[r2SCAN+U] Fe1 Fr1 O6 Sn2 (P-1): calculated least direct gap = 2.73 eV
[r²SCAN] K1 Na1 O6 Ta2 (R-3): calculated band gap = 5.17 eV
[r2SCAN+U] KFe2F6 (P-31c): density = 3.10 g/cm³, energy above competing phases = 28 meV/atom
[HSE06] B1 Fe1 Mn1 O4 (Pnma): energy of formation = -2.08 eV per atom
[r²SCAN] B1 Y1 (Cmcm): volume = 18.5 Å³ per atom
[r²SCAN] CaCoGe (P4/nmm): volume = 19.1 Å³ per atom
[PBEsol, harmonic] K2ZrO3 (C2/m): lowest optical phonon at Γ (negative if imaginary) by PBEsol = 58 cm⁻¹, highest phonon at Γ without the LO shift by PBEsol = 586 cm⁻¹, lowest phonon among the waves that double the cell (negative if imaginary) by PBEsol = 50 cm⁻¹, most imaginary phonon (negative, or 0 if there is none) by PBEsol = 0 cm⁻¹, top of the phonon spectrum by PBEsol = 591 cm⁻¹, mean phonon frequency by PBEsol = 274 cm⁻¹
[GGA-PBE] B2 Ir1 Nb2 (P4/mnc), spin-restricted: density = 11.00 g/cm³, cohesive energy = 7.44 eV/atom, states at Fermi level = 0.67 per eV per atom
[r²SCAN] TaVO5 (Cmcm): energy of formation = -2.83 eV per atom
[r²SCAN] In1 Pt4 Rb3 Tl2 (Cmmm): bulk modulus = 48 GPa
[GGA-PBE] Ca1 Na2 Sb2 (P42/mnm): volume = 30.3 Å³ per atom
[r²SCAN] H6 Rb2 Si1 (Fm-3m): calculated band gap = 2.58 eV
[a constant relaxation time in r2SCAN with spin-orbit coupling] Ag3 Cs3 Sb2 (R-3m), temperature: 600, doping: 20: Seebeck coefficient with 10²⁰ electrons per cm³ at 600 K from the bands alone = -196 μV/K, Seebeck coefficient with 10²⁰ holes per cm³ at 600 K from the bands alone = 301 μV/K
[r²SCAN] Co2 Hf6 Ni6 Sc3 (P-31m): energy of formation = -0.35 eV per atom
[r2SCAN+rVV10] ThP2O7 (R-3): density = 3.58 g/cm³, energy above competing phases = 55 meV/atom, cohesive energy = 6.30 eV/atom [experiment: ThP2O7 (α, cubic, Pa-3): density 4.06 g/cm³ (powder)]
[HSE06] CsRb2P7 (P41): net moment = 0.00 μB per atom